DFT results

| formula | symmetry | method | result |
|---|---|---|---|
| trigonal NaScMo₂O₈ | P3̄m1, no. 164 | r2SCAN+SOC | VB spin splitting 0.00 meV; valence-band spin-splitting coefficient α 0.00 eV Å; SOC-induced conduction-band spin splitting 0.00 meV; conduction band spin splitting parameter αc 0.00 eV Å |
| monoclinic Ga₂GeCl₈ | C2/m, no. 12 | r2SCAN+SOC | VB spin splitting 0.00 meV; valence-band spin-splitting coefficient α 0.00 eV Å; SOC-induced conduction-band spin splitting 0.00 meV; conduction band spin splitting parameter αc 0.00 eV Å |
| trigonal IrSe₂F | P3m1, no. 156 | r2SCAN+SOC | VB spin splitting 79 meV; SOC-induced conduction-band spin splitting 300 meV |
| Ba3Mg2Cu2Sb4 | P-3m1 | r2SCAN+SOC | VB spin splitting 0.00 meV; valence-band spin-splitting coefficient α 0.00 eV Å; SOC-induced conduction-band spin splitting 0.00 meV; conduction band spin splitting parameter αc 0.00 eV Å |
| triclinic HgI₂Cl | P1, no. 1 | r2SCAN+SOC | VB spin splitting 83 meV; valence-band spin-splitting coefficient α 0.41 eV Å; SOC-induced conduction-band spin splitting 60 meV |
| C12H8Br2O4S2 | C2/c | r2SCAN+SOC | VB spin splitting 0.00 meV; valence-band spin-splitting coefficient α 0.00 eV Å; SOC-induced conduction-band spin splitting 0.00 meV; conduction band spin splitting parameter αc 0.00 eV Å |
| C8H4N16O2 | P21/c | r2SCAN+SOC | VB spin splitting 0.00 meV; valence-band spin-splitting coefficient α 0.00 eV Å; SOC-induced conduction-band spin splitting 0.00 meV; conduction band spin splitting parameter αc 0.00 eV Å |
| monoclinic Ag(NH₃)I | P2₁/m, no. 11 | r2SCAN+SOC | VB spin splitting 0.00 meV; valence-band spin-splitting coefficient α 0.00 eV Å; SOC-induced conduction-band spin splitting 0.00 meV; conduction band spin splitting parameter αc 0.00 eV Å |
| monoclinic RbNbOI₄ | C2, no. 5 | r2SCAN+SOC | VB spin splitting 59 meV; valence-band spin-splitting coefficient α 0.71 eV Å; SOC-induced conduction-band spin splitting 11 meV; conduction band spin splitting parameter αc 0.10 eV Å |
| triclinic BaAg₂SnSeS₃ | P1, no. 1 | r2SCAN+SOC | VB spin splitting 0.00 meV; SOC-induced conduction-band spin splitting 0.00 meV; conduction band spin splitting parameter αc 0.08 eV Å |
| rhombohedral Li₂TiCl₆ | R3̄, no. 148 | r2SCAN+SOC | VB spin splitting 0.00 meV; valence-band spin-splitting coefficient α 0.00 eV Å; SOC-induced conduction-band spin splitting 0.00 meV; conduction band spin splitting parameter αc 0.00 eV Å |
| YSeF | P63/mmc | r2SCAN+SOC | VB spin splitting 0.00 meV; valence-band spin-splitting coefficient α 0.00 eV Å; SOC-induced conduction-band spin splitting 0.00 meV; conduction band spin splitting parameter αc 0.00 eV Å |
| Tl2ZrSe3 | P21/m | r2SCAN+SOC | VB spin splitting 0.00 meV; valence-band spin-splitting coefficient α 0.00 eV Å; SOC-induced conduction-band spin splitting 0.00 meV; conduction band spin splitting parameter αc 0.00 eV Å |
| triclinic Ra₂Te₃ | P1̄, no. 2 | r2SCAN+SOC | VB spin splitting 0.00 meV; valence-band spin-splitting coefficient α 0.00 eV Å; SOC-induced conduction-band spin splitting 0.00 meV; conduction band spin splitting parameter αc 0.00 eV Å |
| monoclinic bismuth disulfide | C2/m, no. 12 | r2SCAN+SOC | VB spin splitting 0.00 meV; valence-band spin-splitting coefficient α 0.00 eV Å; SOC-induced conduction-band spin splitting 0.00 meV; conduction band spin splitting parameter αc 0.00 eV Å |
| orthorhombic Ca₃TeS₂ | Immm, no. 71 | r2SCAN+SOC | VB spin splitting 0.00 meV; valence-band spin-splitting coefficient α 0.00 eV Å; SOC-induced conduction-band spin splitting 0.00 meV; conduction band spin splitting parameter αc 0.00 eV Å |
| rhombohedral Sr₃SF₃ | R3̄, no. 148 | r2SCAN+SOC | VB spin splitting 0.00 meV; valence-band spin-splitting coefficient α 0.00 eV Å; SOC-induced conduction-band spin splitting 0.00 meV; conduction band spin splitting parameter αc 0.00 eV Å |
| CsNH2SO3 | Pnma | r2SCAN+SOC | VB spin splitting 0.00 meV; valence-band spin-splitting coefficient α 0.00 eV Å; SOC-induced conduction-band spin splitting 0.00 meV; conduction band spin splitting parameter αc 0.00 eV Å |
| monoclinic Cs₄OBrF | P2₁/m, no. 11 | r2SCAN+SOC | VB spin splitting 0.00 meV; valence-band spin-splitting coefficient α 0.00 eV Å; SOC-induced conduction-band spin splitting 0.00 meV; conduction band spin splitting parameter αc 0.00 eV Å |
| tetragonal CuHg₂BS₄ | I4̄, no. 82 | r2SCAN+SOC | VB spin splitting 1 meV; valence-band spin-splitting coefficient α 0.10 eV Å; SOC-induced conduction-band spin splitting 0.00 meV |
| triclinic C₁₁H₂₀AuClN₄O | P1̄, no. 2 | r2SCAN+SOC | VB spin splitting 0.00 meV; valence-band spin-splitting coefficient α 0.00 eV Å; SOC-induced conduction-band spin splitting 0.00 meV; conduction band spin splitting parameter αc 0.00 eV Å |
| trigonal KTlSnF₆ | P3̄1c, no. 163 | r2SCAN+SOC | VB spin splitting 0.00 meV; valence-band spin-splitting coefficient α 0.00 eV Å; SOC-induced conduction-band spin splitting 0.00 meV; conduction band spin splitting parameter αc 0.00 eV Å |
| orthorhombic antimony sesquioxide | P2₁2₁2₁, no. 19 | r2SCAN+SOC | VB spin splitting 25 meV; SOC-induced conduction-band spin splitting 0.00 meV; conduction band spin splitting parameter αc 0.09 eV Å |
| monoclinic BeGa₂I₄ | Cm, no. 8 | r2SCAN+SOC | VB spin splitting 41 meV; valence-band spin-splitting coefficient α 0.62 eV Å; SOC-induced conduction-band spin splitting 5 meV |